crystal & space group & case & method & remark & result & experiment \\
\hline
the reaction RhCl(PF3)2* + BH2* → Rh(PF3)2* + BH2Cl* on Rh(211) & - & - & harmonic transition-state theory on r²SCAN+rVV10//rev-vdW-DF2 & the same calculation in rev-vdW-DF2 missed its lab check on barriers; the barrier may be far too high, as the path may not begin at the reactant's lowest pose; the path may not begin at the reactant's pose; only an estimate, as no saddle converged; the slab's lower magnetic state isn't used; further bonds break past the saddle & log10(k$_{rev}$/s⁻¹) at 300 °C, per site at unit coverages 7.4 & - \\
W(C2H4)Br adsorbed on W(110) & - & - & rev-vdW-DF2 & this method missed its lab check & formation energy (reference phases: W(s), HBr(g), CH$_{4}$(g), H$_{2}$(g)) -0.63 eV & - \\
NiSi2 & - & B step (close-packed, with a triangular microfacet) on the (111) surface, fluorite structure, unreconstructed, terrace ending in a whole Si-Ni-Si layer, one layer high, from the vicinal (221) surface with terraces 11.0 Å wide, third lowest-energy edge termination in PBEsol at midway chemical potentials, whose least coordinated atom is Si with 4 neighbours, with 1 more Si atom per period than the crystal and its terraces would have & r²SCAN+rVV10 on rescaled PBEsol geometries & such dipoles came out smaller than the few measured ones & electric dipole moment of one repeat length of step (positive for work function change ΔΦ < 0) -0.364 D & - \\
Al$_{7}$BN$_{8}$ & Cm & magnesium at an interstitial site (Mg$_{\mathrm{i}}$), ordered alloy, under the most favorable growth conditions for the defect, Δμ_Mg = 0 eV relative to the elemental phase & r²SCAN with HSE06 band edges & a lower state may be missing; the guest may have taken a host atom's site; not checked against measurements & E$_{f}$(q = +1, E$_{F}$ = E$_{VBM}$) -0.40 eV; E$_{f}$(q = 0, E$_{F}$ = E$_{VBM}$) 2.78 eV & - \\
clean iridium (111) surface & - & reaction HfCl4 → HfCl3* + Cl* (dissociative adsorption), cell cross-section 1.02 nm² parallel to the surface & rev-vdW-DF2//r²SCAN+rVV10 & r2SCAN+rVV10 missed its lab check on barriers; the saddle may be that of another motion & activation energy with respect to the adsorbed reactant 0.46 eV; E$_{TS}$ relative to separated reactants -1.28 eV; E$_{a}$,rev 0.18 eV; overall reaction barrier, maximum energy rise from any state to a subsequent state 0.46 eV & - \\
the gas-phase reaction HCl + Si(OH)(OSiH3)3 → H2O + SiCl(OSiH3)3 & - & second reactant: a molecular model of a lone silanol; surface modeled: silica & transition-state theory with Eckart tunneling on ωB97M-V//ωB97X-D3(BJ) & not checked against measurements & log10(k$_{∞}$/cm³ molecule⁻¹ s⁻¹) at 100 °C -26.7; log10(k$_{∞}$/cm³ molecule⁻¹ s⁻¹) at 200 °C -24.1; log10(k$_{∞}$/cm³ molecule⁻¹ s⁻¹) at 300 °C -22.4; log10(k$_{∞}$/cm³ molecule⁻¹ s⁻¹) at 400 °C -21.2 & - \\
rebonded SB steps on clean Si(001)-(2×1) & - & reaction AsH2C(CH3)3(g) → AsHC(CH3)3* + H* (dissociative adsorption) at two neighbouring rebonded atoms at a step's foot (bare Si and bare Si), cell cross-section 4.73 nm² parallel to the surface & RPBE//r²SCAN+rVV10 & not checked against measurements; other bonds change too; the steps were kept buckled, though a level form with spins is lower in some methods & adsorption energy before reaction (negative if bound) -0.63 eV & - \\
substrate-free cubic CeO$_{2}$ film (Fm-3m fluorite phase, (110) orientation, 8 cation layers) & - & after replacement of 2 O with 2 NH per 42 Å² on each of the two surfaces & r²SCAN+rVV10 & not checked against measurements & cation layer 1–2 spacing change vs. bulk (layer 1 at surface, avg. of both sides) -8.6 %; cation layer 2–3 spacing change vs. bulk (layer 1 at surface, avg. of both sides) 3.8 %; cation layer 3–4 spacing change vs. bulk (layer 1 at surface, avg. of both sides) -1.8 %; cation layer 4–5 spacing change vs. bulk (layer 1 at surface, avg. of both sides) 1.3 % & - \\
4H-silicon carbide & P6$_{3}$mc & titanium on the silicon site (Ti$_{\mathrm{Si}}$), 4H polytype, silicon k site, -1 charge state, spin-1/2, approximate point group C1 & HSE & not fully relaxed; sensitive to the k-mesh & total spin population on the C atoms 0.07 electrons; total spin population on the Si atoms 0.11 electrons; total spin population on the Ti atoms 0.82 electrons & - \\
OH-terminated amorphous SiO$_{2}$ (4.1 OH nm⁻²) & - & reaction O-H* + RuCp2 → O-Ru(C5H5)* + CpH (RuCp2 = bis(cyclopentadienyl)ruthenium) at a full inhibitor layer of trimethoxy(propyl)silane (bound by Si(nPr)(OMe)3 + H* → SiC5H13O2* + CH4O; 2.8 per nm²), less one molecule per cell,, supercell area 1.45 nm², p$_{gas}$ = 10 Pa & transition-state theory on optB88-vdW//r²SCAN+rVV10 & not checked against measurements; one patch of a glass that a learned potential made; the slab has a lower form; with estimated vibrations & E$_{a}$(from adsorbed state, 250 °C) in the Arrhenius rate law 2.35 eV; log k (base 10, k in s⁻¹) for the surface reaction from the adsorbed state at 250 °C -11.1; log10(k$_{rev}$/s⁻¹) at 250 °C 4.2; Arrhenius-form activation energy for release of the gaseous product from the surface at 250 °C 0.99 eV; lg(k$_{des}$/s⁻¹) for gaseous product desorption, T = 250 °C 8.4; decadic logarithm of the reaction probability per incident molecule at 250 °C -19.2 & - \\
bare Ru(0001) & - & ordered monolayer of the carboxylic acid C12H24O3 (R-COOH → RCOO* + ½ H2, R = 11-hydroxyundecyl), 4.54 molecules per nm², 2 per cell & r²SCAN+rVV10 on rev-vdW-DF2 geometries & not checked against measurements & per-molecule reaction energy ΔE$_{r}$ (from the uncoated surface and gaseous reactant, ΔE$_{r}$ < 0 favorable) -2.46 eV; work function of the bare surface 5.16 eV & - \\
monoclinic hafnium oxide & - & manganese on the hafnium site (Mn$_{\mathrm{Hf}}$), charge -2, spin 5/2, about C1 symmetry, nucleus: O with 2 Hf at 1.98 to 2.05 Å and 1 Mn at 2.11 Å, 2.11 Å from the atom with the most spin & r²SCAN on HSE06 geometries & the sign means little, as η is near 1 & ¹⁷O NQCC 0.50 MHz & - \\
gas-phase ion-pair formation e⁻ + GaMe2(NH3) → GaMe(NH3)⁺ + CH3⁻ + e⁻ & - & - & r²SCAN-D4//ωB97X-D3(BJ) & not checked against measurements & thermochemical reaction threshold ΔE(0 K) 8.30 eV & - \\
TiBr4 adsorbed on Al-terminated Al3Ti(110) & - & - & RPBE//rev-vdW-DF2 & the same calculation in rev-vdW-DF2 missed its lab check on binding energies; the program warned about an electronic state & adsorption Gibbs free energy ΔG$_{ads}$(T, p) at T = 200 °C and p = 10 Pa, harmonic approximation 0.36 eV; adsorption Gibbs free energy ΔG$_{ads}$(T, p) at T = 300 °C and p = 10 Pa, harmonic approximation 0.63 eV; adsorption Gibbs free energy ΔG$_{ads}$(T, p) at T = 400 °C and p = 10 Pa, harmonic approximation 0.90 eV & - \\
C DB with three Si nearest neighbours near the interface of SiO$_{2}$/4H-SiC, polar faces & - & 0.8 Å into the 4H-SiC from interface 2, the C face, (000-1), of 4H-SiC against SiO2, total charge 0, reaction: C-H + H′2 → C-H′ + HH′ & HISS + transition-state theory with a kT/h prefactor & one path at one site in one model; the same calculation in HSE06 missed its lab check & order of magnitude, log10(k/s⁻¹), of the forward rate with zero-point vibrational energy correction at 125 °C -33.1; order of magnitude, log10(k/s⁻¹), of the forward rate with zero-point vibrational energy correction at 400 °C -14.1; zero-point-corrected log10 of the reverse reaction rate in s⁻¹ at 125 °C -32.8; zero-point-corrected log10 of the reverse reaction rate in s⁻¹ at 400 °C -13.9 & - \\
OH⁻-induced splitting of Si(NH$_{2}$)$_{3}$-NHSi(CH$_{3}$)$_{3}$ (SiCN model cluster) at its Si–N bond under aqueous conditions & - & 3 extra explicit H2O, [etchant] = 1 M, associative pathway & ωB97M-V/SMD//B3LYP-D4 & this method missed its lab check; the change with temperature is unreliable; ωB97M-V's Si-N barriers are far below those from measured etch rates & activation free energy at 80 °C (largest rise from the reactants or any earlier minimum) 83.4 kJ/mol; log10(k$_{Eyring}$/s⁻¹) per bond at 80 °C with 1 mol/L etchant 0.5 & - \\
O-site N in amorphous In-Zn mixed oxide ([In]:[Zn] = 5:1) & - & charge +1, as N bonded to an O, with O bonded to In at 2.06 Å, In at 2.46 Å, and N bonded to Zn at 1.93 Å, Zn at 1.96 Å, In at 2.18 Å & r²SCAN & a learned potential made the glass; in a larger cell the conduction band may take its electrons & d(O–N) 1.516 angstrom; highest harmonic LVM wavenumber of the defect in a rigid host 784 cm⁻¹; Bader charge of that O -0.86 e; Bader charge of that N -0.89 e & - \\
CuCl$_{2}$(001) facet & - & reaction Cu* + 2 Cl* + 2 Hdmae(g) → Cu vacancy + Cu(dmae)2(g) + 2 HCl(g) (dmae = 2-dimethylaminoethoxide) at a top Cu atom (originally bonded to 4 Cl), simulation cell with a 1.67 nm² cross-section parallel to the surface & rev-vdW-DF2//r²SCAN+rVV10 & r2SCAN+rVV10 missed its lab check on which materials etch; a lower magnetic state may exist; its electronic state is in doubt & energy of the overall reaction per atom removed 2.94 eV & - \\
low-density amorphous InGaZnO$_{4}$ (5.24 g/cm³) & - & Ga atom (with a share of the trapped electrons; neighbours O at 1.90, 1.90 and 1.93 Å; nearest metal Ga at 2.44 Å; 1.62 Å from the defect) at an O vacancy (charge 0; the missing O was bonded to 2 Ga and 1 Zn; nearest metals Ga at 1.5 Å, Ga at 1.6 Å, Zn at 1.9 Å, Zn at 3.1 Å and Ga at 3.7 Å) & HSE06 ΔSCF on r²SCAN geometries & not checked against measurements; a learned potential made the glass & ΔBE(Ga 2p) relative to the Ga mean in the defect-free film 0.11 eV & - \\
copper dialuminide (CuAl$_{2}$) & I4/mcm & freestanding 2.26 nm thick membrane with (110) surface orientation, made, atomic layers: 21, termination: Al on both faces, as-cut spacing to next Al layer: 1.35 Å, temperature: 300 K, transport direction: [001] & RPBE on rescaled r²SCAN geometries & not checked against measurements & ballistic Landauer conductance per width 23.6 G₀/nm; ballistic electrical conductance divided by cross-section area 0.792 ×10¹⁵ S/m²; ballistic conductance per unit area normalised by its bulk value 0.701; conductivity ratio σ/σ$_{bulk}$ assuming equal, constant relaxation times 0.527 & - \\
SiH$_{2}$I$_{2}$ adsorbed on a freestanding graphene sheet & - & not dissociated, surface concentration 0.77E14 cm-2 & r²SCAN+rVV10 & - & surface deformation energy 0.00 eV; adsorbate deformation energy 0.00 eV; interaction energy of the deformed adsorbate and surface -0.41 eV; non-local dispersion part of the adsorption energy -0.28 eV; ΔZPE of adsorption 0.01 eV; highest harmonic ν̃ of the adsorbate 2262 cm⁻¹ & - \\
(11$\bar{2}$0) surface of α-AlF$_{3}$ & - & reaction AlH* + F* + SiH4(g) → AlH2* + SiH3F(g) at a top Al atom (originally bonded to 5 F), simulation cell with a 1.39 nm² cross-section parallel to the surface & ωB97M-V//r²SCAN+rVV10 & not checked against measurements & ΔE$_{uptake}$ of the ligand 1.20 eV & - \\
gas-phase dissociative ionization e⁻ + Zr(OiPr)4 → Zr(OiPr)3 + OiPr⁺ (rearranged) + 2 e⁻ & - & - & PBE0-D3(BJ)//ωB97X-D3(BJ) & not checked against measurements & thermochemical reaction threshold ΔE(0 K) 10.43 eV & - \\
alpha-Al$_{3}$Y & - & - & GGA-PBEsol & - & unit cell dimension a 6.215 angstrom; lattice parameter c 4.5839 angstrom & a = 6.276, c = 4.582 Å (Ni3Sn type, single crystal, X-ray diffraction) \\